Calculated properties

Within PW91, O substituting for N in Ti2CN (R-3m) (25% O) is found to have a density of states within about 0.4 eV of the Fermi energy of 0.346 states/eV per atom.